| formula | space group | theory | d ln M/d ln V | inverse volume compressibility [GPa] |
|---|---|---|---|---|
| Pt2NiIn | No. 139 | r2SCAN meta-GGA | 1.12 | 194 |